Simulation summary

| crystal | symmetry | system | theory | remark | result |
|---|---|---|---|---|---|
| CsCl-type RuV | - | indium substitutional on vanadium, dopant: In, 25% | PBEsol | - | N(E) within ~0.4 eV of EF 1.148 states/eV per atom; spin polarisation of the electronic states near the Fermi level 10.92 %; net magnetic moment of the simulation cell (spin only) 0.508 μB; maximum spin magnetic moment on a single atom 0.190 μB |
| ordered In0.5Ga0.5S | I4/mcm, no. 140 | neutral gallium vacancy, calculated in a cell of 32 atoms | PBEsol | - | N(E) within ~0.4 eV of EF 0.324 states/eV per atom |
| FeV2W | Fm-3m, no. 225 | - | PBEsol | doubtful: the average over energy may be far from the value at the Fermi level itself, and can even change the other way | N(E) within ~0.4 eV of EF 0.847 states/eV per atom |
| La2Rh2In | P4/mbm | Ce substituting for La, 1 in 12 | HSE06 | - | N(E) within ~0.4 eV of EF 0.485 states/eV per atom |
| Ag5Al | Cmmm, no. 65 | neutral silver vacancy (site 3 of 3), calculated in a cell of 36 atoms | HSE06 | - | N(E) within ~0.4 eV of EF 0.260 states/eV per atom |
| Al3Ni2Pt | P4/mmm, no. 123 | - | OFR2 | - | N(E) within ~0.4 eV of EF 0.404 states/eV per atom |
| Zr2TiGe2 | P4/mbm | neutral Ti vacancy, 30-atom cell | WC | - | N(E) within ~0.4 eV of EF 0.775 states/eV per atom |
| Al4CuTi | I4/mmm, no. 139 | - | PBEsol | - | N(E) within ~0.4 eV of EF 0.820 states/eV per atom |
| MgTi5Ni6 | C2/m | Ag substituting for Ti (site 2 of 3), 1 in 10 | optB86b-vdW | - | N(E) within ~0.4 eV of EF 0.934 states/eV per atom |
| TiNbMnRu | P4mm | - | r²SCAN | - | N(E) within ~0.4 eV of EF 0.322 states/eV per atom |
| C2InZnZr4 | P-6m2, no. 187 | gallium substitutional on zinc, on 1 of 4 sublattice sites | PBEsol | - | N(E) within ~0.4 eV of EF 0.536 states/eV per atom |
| δ-Pd2Al3 | P-3m1 | Ag substituting for Pd, 8.33% Ag | r²SCAN+rVV10 | - | N(E) within ~0.4 eV of EF 0.218 states/eV per atom |
| Se8TaW3 | Imm2, no. 44 | - | rVV10 | - | N(E) within ~0.4 eV of EF 0.322 states/eV per atom |
| GeIrNi7Si7 | Pm, no. 6 | manganese substitutional on nickel (site 3 of 7), dopant: Mn, 14.3% | LDA | - | N(E) within ~0.4 eV of EF 0.334 states/eV per atom |
| Ag2SnBiTe4 | P2/m | neutral Ag-on-Sn antisite, 32-atom cell | SG4 | - | N(E) within ~0.4 eV of EF 0.403 states/eV per atom |
| Al2C3Ti4V | R3m, no. 160 | neutral carbon vacancy (site 2 of 3), calculated in a cell of 40 atoms | vdW-DF2 | - | N(E) within ~0.4 eV of EF 0.491 states/eV per atom |
| Al4C8SbTi11 | P-6m2, no. 187 | intermediate pair configuration | PBEsol | - | N(E) within ~0.4 eV of EF 0.359 states/eV per atom; defect–defect interaction energy (negative if attractive) 0.275 eV |
| ZrSnS2Te2 | P-3m1 | neutral H interstitial, 24-atom cell | LDA | - | N(E) within ~0.4 eV of EF 0.480 states/eV per atom |
| ordered Sn0.375Si0.125Ge0.5 | Pmm2, no. 25 | - | PBEsol | - | N(E) within ~0.4 eV of EF 0.111 states/eV per atom |
| In5Pd6Zn | C2/m, no. 12 | - | PBEsol | doubtful: it relaxed to a cell whose proportions differ from the given one's by over 8% | N(E) within ~0.4 eV of EF 0.343 states/eV per atom; isotropic shear modulus μ (Hill approximation) 34.45 GPa; isotropic Young's modulus in the Voigt–Reuss–Hill (VRH) scheme 95.61 GPa; Poisson's ratio (Hill) 0.388; polycrystalline P-wave velocity 4.194 km/s; transverse sound velocity vt of the polycrystalline aggregate 1.797 km/s |
| Hf2Se4Te2Ti | - | neutral selenium vacancy (site 2 of 4) in a sheet, calculated in a cell of 27 atoms | r²SCAN | - | N(E) within ~0.4 eV of EF 0.500 states/eV per atom |
| Al8CoPt2Rh3 | Cm, no. 8 | - | LDA | - | N(E) within ~0.4 eV of EF 0.323 states/eV per atom |
| Mo2Se8TaTi | Pmm2, no. 25 | antimony substitutional on molybdenum (site 2 of 2), on 1 of 8 sublattice sites | MS-PBEl | - | N(E) within ~0.4 eV of EF 0.453 states/eV per atom |
| CaPd4Sn2 | I4/mcm, no. 140 | - | GAM | - | N(E) within ~0.4 eV of EF 0.398 states/eV per atom |
| Sc5P4O | I4 | V substituting for Sc (13-fold site), 1 in 15 | vdW-DF | - | N(E) within ~0.4 eV of EF 0.260 states/eV per atom; spin polarisation of the electronic states near the Fermi level 18.21 %; net magnetic moment of the simulation cell (spin only) 2.314 μB; maximum spin magnetic moment on a single atom 2.115 μB |
| GaMnV | I4mm, no. 107 | neutral gallium vacancy, calculated in a cell of 27 atoms | mBEEF | - | N(E) within ~0.4 eV of EF 0.714 states/eV per atom |
| Pd5Cu5B2 | F-43m | neutral Pd vacancy (14-fold site), 24-atom cell | PBEsol | - | N(E) within ~0.4 eV of EF 0.332 states/eV per atom |
| Ga2Mg3PdY3 | P31m, no. 157 | neutral palladium antisite on the magnesium site, calculated in a cell of 27 atoms | optB88-vdW | - | N(E) within ~0.4 eV of EF 0.779 states/eV per atom |
| AlCN2Ti4 | P6_3/mmc, no. 194 | - | optB88-vdW | - | N(E) within ~0.4 eV of EF 0.427 states/eV per atom |
| Ba2CuO3 | Immm, no. 71 | platinum substitutional on copper, on 1 of 5 sublattice sites | r²SCAN+SOC | - | N(E) within ~0.4 eV of EF 0.142 states/eV per atom |
| La3Ru | Pnma | Pt substituting for Ru, 1 in 8 | PBEsol | - | N(E) within ~0.4 eV of EF 1.149 states/eV per atom |
| MgSc5Se6 | C2/m, no. 12 | - | optPBE-vdW | - | N(E) within ~0.4 eV of EF 0.593 states/eV per atom |